Computed values

## wurtzite AlN doped with 25% Sc on the cation sites, zero external stress, random alloy modelled by one Al$_{36}$Sc$_{12}$N$_{48}$ SQS
DFT (LDA) results
remark: the same calculation in r2SCAN+rVV10 missed its lab check
electromechanical coupling kt²: 19.5 %

## wurtzite GaN doped with 33.3% Gd on the cation sites, (0001) film, biaxial strain ε = +1%, one quasi-random cation arrangement in a Ga$_{32}$Gd$_{16}$N$_{48}$ cell
DFT (PBEsol) results
remark: not checked against measurements
electromechanical coupling kt²: 10.3 %